Simulation summary

crystal; space group; functional; result
tetragonal RbMgBrCl2; P4/mmm, tetragonal; r2SCAN+rVV10; "mean Bader charge (Rb) 0.87 e; mean Bader charge (Mg) 1.74 e; mean Bader charge (Br) -0.85 e; mean Bader charge (Cl) -0.88 e"
Tl2AgUSe4; P2/m; r2SCAN+rVV10; "mean Bader charge (Tl) 0.55 e; mean Bader charge (Ag) 0.40 e; mean Bader charge (U) 1.97 e; mean Bader charge (Se) -0.87 e"
rhombohedral CuGePSe; R3m, rhombohedral; r2SCAN meta-GGA; "mean Bader charge (Cu) 0.39 e; mean Bader charge (Ge) 0.76 e; mean Bader charge (P) -0.53 e; mean Bader charge (Se) -0.62 e"
tetragonal HfCoNi2; P4/mmm, tetragonal; r2SCAN meta-GGA; "mean Bader charge (Hf) 1.56 e; mean Bader charge (Co) -0.45 e; mean Bader charge (Ni) -0.55 e"
cubic SrCaFeSnO6; F-43m, cubic; r2SCAN+U; "mean Bader charge (Sr) 1.64 e; mean Bader charge (Ca) 1.66 e; mean Bader charge (Fe) 2.02 e; mean Bader charge (Sn) 2.58 e; mean Bader charge (O) -1.32 e"
tetragonal Sc2Zr2Ag; I4/mmm, tetragonal; r2SCAN meta-GGA; "mean Bader charge (Sc) 1.23 e; mean Bader charge (Zr) -0.51 e; mean Bader charge (Ag) -1.42 e"
WPt6Cu; P4/mmm; r2SCAN meta-GGA; "mean Bader charge (W) 1.47 e; mean Bader charge (Pt) -0.32 e; mean Bader charge (Cu) 0.42 e"
monoclinic Na2LaNpO6; P2_1/c, monoclinic; r2SCAN meta-GGA; "mean Bader charge (Na) 0.89 e; mean Bader charge (La) 2.19 e; mean Bader charge (Np) 2.92 e; mean Bader charge (O) -1.15 e"
Zr3PdSb7; Pnma; r2SCAN meta-GGA; "mean Bader charge (Zr) 1.46 e; mean Bader charge (Pd) -0.57 e; mean Bader charge (Sb) -0.54 e"
triclinic CoFe3V2(PO4)6; P1, triclinic; r2SCAN+U; "mean Bader charge (Co) 1.86 e; mean Bader charge (Fe) 2.04 e; mean Bader charge (V) 2.08 e; mean Bader charge (P) 3.90 e; mean Bader charge (O) -1.48 e"
Sr5(AsO4)3F; P63/m; r2SCAN meta-GGA; "mean Bader charge (Sr) 1.68 e; mean Bader charge (As) 2.78 e; mean Bader charge (O) -1.32 e; mean Bader charge (F) -0.87 e"
TiCrC2; P63/mmc; r2SCAN meta-GGA; "mean Bader charge (Ti) 1.77 e; mean Bader charge (Cr) 1.32 e; mean Bader charge (C) -1.55 e"
orthorhombic Cs2LiHgBr5; Cmc2_1, orthorhombic; r2SCAN+rVV10; "mean Bader charge (Cs) 0.84 e; mean Bader charge (Li) 0.90 e; mean Bader charge (Hg) 0.77 e; mean Bader charge (Br) -0.67 e"
rhombohedral SrLa2Ru; R-3m, rhombohedral; r2SCAN meta-GGA; "mean Bader charge (Sr) 0.15 e; mean Bader charge (La) 0.83 e; mean Bader charge (Ru) -1.81 e"
monoclinic InGa4Sn2; C2/c, monoclinic; r2SCAN meta-GGA; "mean Bader charge (In) 0.28 e; mean Bader charge (Ga) -0.04 e; mean Bader charge (Sn) -0.07 e"
rhombohedral NaAlTa(PO4)3; R3c, rhombohedral; r2SCAN meta-GGA; "mean Bader charge (Na) 0.91 e; mean Bader charge (Al) 2.64 e; mean Bader charge (Ta) 3.16 e; mean Bader charge (P) 3.92 e; mean Bader charge (O) -1.54 e"
PbFCl-type HoSF; -; r2SCAN meta-GGA; "mean Bader charge (Ho) 2.11 e; mean Bader charge (S) -1.28 e; mean Bader charge (F) -0.84 e"
trigonal Np2H2SeS; P-3m1, trigonal; r2SCAN meta-GGA; "mean Bader charge (Np) 1.81 e; mean Bader charge (H) -0.59 e; mean Bader charge (Se) -1.18 e; mean Bader charge (S) -1.27 e"
monoclinic Ba3BiRuIrO9; Cc, monoclinic; r2SCAN meta-GGA; "mean Bader charge (Ba) 1.62 e; mean Bader charge (Bi) 2.01 e; mean Bader charge (Ru) 1.96 e; mean Bader charge (Ir) 1.70 e; mean Bader charge (O) -1.17 e"
monoclinic Cr2PaMoO8; C2, monoclinic; r2SCAN+U; "mean Bader charge (Cr) 1.89 e; mean Bader charge (Pa) 3.01 e; mean Bader charge (Mo) 2.62 e; mean Bader charge (O) -1.18 e"
tetragonal Rb2FeIF6; I4/mmm, tetragonal; r2SCAN+U; "mean Bader charge (Rb) 0.93 e; mean Bader charge (Fe) 2.12 e; mean Bader charge (I) 0.69 e; mean Bader charge (F) -0.78 e"
hexagonal Na6WP4; P6_3mc, hexagonal; r2SCAN meta-GGA; "mean Bader charge (Na) 0.83 e; mean Bader charge (W) 1.06 e; mean Bader charge (P) -1.51 e"
monoclinic Mg2TiPd8; C2/m, monoclinic; r2SCAN meta-GGA; "mean Bader charge (Mg) 1.59 e; mean Bader charge (Ti) 1.60 e; mean Bader charge (Pd) -0.60 e"
Fr3LaNb2O8; P-3m1; r2SCAN meta-GGA; "mean Bader charge (Fr) 0.88 e; mean Bader charge (La) 2.24 e; mean Bader charge (Nb) 2.63 e; mean Bader charge (O) -1.26 e"
orthorhombic CsLiNp2Se4; Cmcm, orthorhombic; r2SCAN+rVV10; "mean Bader charge (Cs) 0.78 e; mean Bader charge (Li) 0.87 e; mean Bader charge (Np) 1.79 e; mean Bader charge (Se) -1.31 e"
C16H12Cl2OS; P21; r2SCAN+rVV10; "mean Bader charge (C) 0.04 e; mean Bader charge (H) 0.08 e; mean Bader charge (O) -1.19 e; mean Bader charge (S) 0.14 e; mean Bader charge (Cl) -0.24 e"
monoclinic BaAu11Ga; C2/m, monoclinic; r2SCAN meta-GGA; "mean Bader charge (Ba) 1.41 e; mean Bader charge (Au) -0.20 e; mean Bader charge (Ga) 0.77 e"
orthorhombic PdPtCuGa; Pmmm, orthorhombic; r2SCAN meta-GGA; "mean Bader charge (Pd) -0.32 e; mean Bader charge (Pt) -0.74 e; mean Bader charge (Cu) 0.29 e; mean Bader charge (Ga) 0.77 e"
rhombohedral Cs4U3PuS8; R-3m, rhombohedral; r2SCAN+rVV10; "mean Bader charge (Cs) 0.77 e; mean Bader charge (U) 1.95 e; mean Bader charge (Pu) 1.73 e; mean Bader charge (S) -1.33 e"
trigonal Cs3RbTl2H6; P-3m1, trigonal; r2SCAN+rVV10; "mean Bader charge (Cs) 0.77 e; mean Bader charge (Rb) 0.76 e; mean Bader charge (Tl) 0.09 e; mean Bader charge (H) -0.54 e"
NiRhO4; I41md; r2SCAN+U; "mean Bader charge (Ni) 1.51 e; mean Bader charge (Rh) 1.86 e; mean Bader charge (O) -0.84 e"
orthorhombic LiPuHfS4; Imma, orthorhombic; r2SCAN meta-GGA; "mean Bader charge (Li) 0.91 e; mean Bader charge (Pu) 1.84 e; mean Bader charge (Hf) 2.26 e; mean Bader charge (S) -1.25 e"